Computed values

| formula | space group | system | functional | remark | result |
|---|---|---|---|---|---|
| Hf4ZrTi3S16 | P-3m1 | neutral interstitial lithium, 24-atom supercell | HSE06 | doubtful | M_tot per cell 0.001 Bohr magnetons; largest local magnetic moment (spin contribution) 0.003 Bohr magnetons |
| Cs2MgZnF6 | Fm-3m | Cu substituting for Zn, 1 in 4 | PBEsol | - | M_tot per cell 1 Bohr magnetons; largest local magnetic moment (spin contribution) 0.728 Bohr magnetons |
| ordered MgSe0.25Te0.75 | P3m1 | neutral magnesium vacancy (site 3 of 4), (0001) biaxial strain ε = -1% (indexed on the ordered crystal's axes), 32 atoms per cell | HSE03 | doubtful | M_tot per cell 1.975 Bohr magnetons |
| ordered Sn0.375Si0.625 | P-43m | neutral silicon vacancy (next to 1 Si and 3 Sn), 32-atom supercell | r²SCAN+rVV10 | doubtful | M_tot per cell 0.378 Bohr magnetons; largest local magnetic moment (spin contribution) 0.077 Bohr magnetons |
| In2Ga3PAs4 | Cm | Fe substituting for Ga (site 2 of 3), 1 in 9 | PBEsol | doubtful: the moment doesn't fit the electron count, so bands are partly filled on this k-mesh | M_tot per cell 3.179 Bohr magnetons; largest local magnetic moment (spin contribution) 2.642 Bohr magnetons |
| beta-Si3N4 | - | gallium on the silicon site, substitution level 1/12 | PBE | doubtful: the moment doesn't fit the electron count, so bands are partly filled on this k-mesh | M_tot per cell 0.730 Bohr magnetons; largest local magnetic moment (spin contribution) 0.140 Bohr magnetons |
| ordered Si0.75Ge0.25O2 | C2 | neutral interstitial lithium, 24-atom supercell | SCAN | - | M_tot per cell 1 Bohr magnetons; largest local magnetic moment (spin contribution) 0.226 Bohr magnetons |
| Cs2PtI6 | Fm-3m | Ga substituting for Pt, 1 in 4 | LDA | doubtful | M_tot per cell 0.499 Bohr magnetons; largest local magnetic moment (spin contribution) 0.029 Bohr magnetons |
| ordered In0.5Al0.5Sb | P-4m2 | neutral indium vacancy, 32-atom supercell | r2SCAN | doubtful: the moment doesn't fit the electron count, so bands are partly filled on this k-mesh | M_tot per cell 0.776 Bohr magnetons; largest local magnetic moment (spin contribution) 0.064 Bohr magnetons |
| Ta3VO10 | Amm2 | molybdenum on the tantalum site (site 3 of 3), substitution level 1/9 | r2SCAN | - | M_tot per cell 1 Bohr magnetons |
| WMoO6 | Pm | V substituting for W, 1 in 4 | rev-vdW-DF2 | doubtful | M_tot per cell 0.331 Bohr magnetons; largest local magnetic moment (spin contribution) 0.030 Bohr magnetons |
| defect chalcopyrite CdGa2Se4 | I-4 | neutral Ga vacancy (site 1 of 2), 35-atom cell | r2SCAN | - | M_tot per cell 1 Bohr magnetons; largest local magnetic moment (spin contribution) 0.128 Bohr magnetons |